Simulation summary

SrPd4Si (space group Pmma), neutral Sr interstitial, 24-atom cell, from the pure elements by r2SCAN+D3(BJ)-ATM (remark: doubtful: it includes the strain energy of another functional's geometry) -> defect formation energy 1.15 eV
ordered Sn₀.₁₂₅Ge₀.₇₅Si₀.₁₂₅ (space group No. 8), substitutional B on the Si site, 1/4 substitution by r2SCAN -> density of states within about 0.4 eV of the Fermi level 0.104 states/eV per atom
Ba₂ScO₄ (space group No. 139), (100) surface plane, d_slab = 4.1 Å by HSE06 -> theoretical band gap 0.00 eV
TiMo₂VS₈ (space group No. 156), substitutional Se on the S site (site 2 of 8), 1/24 substitution by PBEsol+DMFT -> largest lasting moment of a d shell in the paramagnet 0.508 μB, largest instantaneous moment of a d shell 1.815 μB
CrPt₆Ga (space group No. 123), substitutional Pb on the Ga site, 1/4 substitution by PBEsol+DMFT -> largest lasting moment of a d shell in the paramagnet 3.621 μB, largest instantaneous moment of a d shell 3.842 μB
rhombohedral indium sesquioxide, substitutional Ca on the In site, 1/16 substitution by r2SCAN -> theoretical widest gap near the Fermi level 1.941 eV, theoretical gap between filled and empty levels 0.000 eV [experiment: undoped In2O3 (corundum (α), R-3c): optical gap = 3.7 eV]
Sr₂ZnAl₃ (space group No. 8), substitutional La on the Sr site (site 2 of 2), 1/8 substitution by WC -> density of states within about 0.4 eV of the Fermi level 0.419 states/eV per atom
Ti2InS (space group R3m), Se substituting for S, 1 in 7 by r2SCAN -> lattice constant a 3.379 Å, lattice constant c 21.73 Å, mean distance from the doped site to its 6 nearest neighbours 2.463 Å, change in volume per atom 1.266 %
La₂NiCuSi₄ (space group No. 38), neutral Cu on the Si site (site 1 of 4), 32-atom supercell, elemental reference states by r2SCAN -> defect formation energy 1.04 eV
Rb₂MgClBr₃ (space group No. 71), (100) surface plane, d_slab = 12.5 Å by r2SCAN -> surface energy 0.21 J/m²
CaLaGaSi (space group No. 38), neutral interstitial He, 28-atom simulation cell by PBEsol -> density of states within about 0.4 eV of the Fermi level 0.538 states/eV per atom
Cs₂CaCl₂I₂ (space group No. 139), substitutional S on the Cl site, 1/10 substitution by mTASK -> net spin moment of the cell 1 μB, largest spin moment on one atom 0.535 μB
Pt₃Cu₇ (space group No. 12) by MEAM (force field) (remark: without LO-TO splitting) -> top optical phonon 202 cm⁻¹
Ta₃Pt (space group No. 223) by PBEsol -> volume 17.0 Å³ per atom
Y₂SSeH₂ (space group No. 164), neutral Se on the S site, 54-atom simulation cell by HSE06 -> mean outward shift of the defect site's first shell of neighbours 0.025 Å, largest shift of a host atom 0.039 Å
KZn₄P₃ (space group No. 166), substitutional Hg on the Zn site (4-fold site), 1/16 substitution by WC -> theoretical gap between filled and empty levels 0.170 eV